- bare Si(100), with buckled dimers (p(2×2)), band of the Si-Cl stretch of Cl bonded to Si (one mode per cell) at the reacting site after the step SiMe3Cl → SiMe3* + Cl*, 1.2 nm² cell: r²SCAN+rVV10 (remark: not checked against measurements; the product may have lower forms) IR intensity per cell from the dynamic dipole normal to the surface 13 km/mol
- α-cristobalite SiO₂(101) surface with 4.9 single silanol groups per nm², band of the Si-O stretch of O bonded to Si and Zr (one mode per cell) at the reacting site before the step Zr-O-H* + HfCl4 → Zr-O-HfCl3* + HCl (earlier: ZrCl4 binds at O-H and loses Cl as HCl, then H2O replaces the grafted group's Cl with OH, releasing HCl (three times)), cell covering 1.6 square nanometres: PBEsol (remark: not checked against measurements; rough, from few k-points) I_IR per cell (in-plane, x + y) 80 km/mol
- clean Ge(001)-2×1, band of the Ge-Si stretch of SiH2 bonded to C and Ge (one mode per cell) at the reacting site after the step SiH3CH3(g) → SiH2CH3* + H* (at the two atoms of one dimer (bare Ge and bare Ge)), 2.6 nm² cell: r²SCAN+rVV10 (remark: not checked against measurements; the product may have lower forms) IR intensity per cell from the dynamic dipole normal to the surface 0.0 km/mol
- clean Ru(0001) surface, band of the Co-C stretch of C bonded to Co, O and three Ru (one mode per cell) at the reacting site after the step CoCp(CO)2 → Co(C5H5)(CO)* + CO*, cell covering 1.0 square nanometres: r²SCAN+rVV10 (remark: not checked against measurements; the product may have lower forms) IR intensity per cell from the dynamic dipole normal to the surface 11 km/mol
- (0001) face of beta-Si₃N₄ carrying 6.0 NH₂ sites and 6.0 NH sites per nm², band of the Hf-N stretch of NH2 bonded to Hf (one mode per cell) at the reacting site after the step N-Hf(NH2)(NMe2)2* + NH3 → N-Hf(NH2)2(NMe2)* + HNMe2 (earlier: Hf(NMe2)4 binds at N-H and loses NMe2 as HNMe2, then NH3 replaces the grafted group's NMe2 with NH2, releasing HNMe2), cell covering 1.5 square nanometres: r²SCAN+rVV10 (remark: not checked against measurements; the product may have lower forms; less sure, as it couples to atoms that were held) IR intensity per cell from the dynamic dipole normal to the surface 0.8 km/mol
- amorphous InGaZnO4 with 6.9 OH per nm², band of the torsion of CH3 bonded to C (mixed with the skeletal bend at N bonded to two C and Si; one mode per cell) at the reacting site before the step O-SiH2(NEt2)* + H2O → O-SiH2(OH)* + HNEt2 (earlier: SiH2(NEt2)2 binds at O-H and loses NEt2 as HNEt2), 1.2 nm² cell: PBEsol (remark: not checked against measurements; one small patch, and a learned potential made the glass; rough, from few k-points) I_IR per cell (in-plane, x + y) 7.9 km/mol
- TiN(100) (bare), band of the Ti-N stretch of N bonded to Hf and five Ti (mixed with the motion of the slab's own bonds; one mode per cell) at the reacting site after the step HfCl4 → HfCl3* + Cl*, cell covering 1.2 square nanometres: PBEsol (remark: not checked against measurements; the product may have lower forms) IR intensity per cell from the dynamic dipole normal to the surface 0.1 km/mol
- hydroxylated (1̄11) face of monoclinic-phase HfO₂ with singly coordinated OH at 2.3 nm⁻² and bridging OH at 2.3 nm⁻², band of the C-C stretch of CH3 bonded to C (2 modes per cell) at the reacting site after the step O-H* + AlEt3 → O-AlEt2* + C2H6, cell covering 1.3 square nanometres: rev-vdW-DF2 (remark: not checked against measurements; the product may have lower forms) IR intensity per cell from the dynamic dipole normal to the surface 2.9 km/mol
- hydroxylated α-Al₂O₃(0001) with a bridging OH density of 15.3 nm⁻², band of the Si-O stretch of O bonded to two Al and Si (one mode per cell) at the reacting site after the step O-H* + O-SiMe2(NMe2)* → (O)2SiMe2* + HNMe2 (earlier: SiMe2(NMe2)2 binds at O-H and loses NMe2 as HNMe2), cell covering 1.4 square nanometres: PBEsol (remark: not checked against measurements; the product may have lower forms) IR intensity per cell from the dynamic dipole normal to the surface 130 km/mol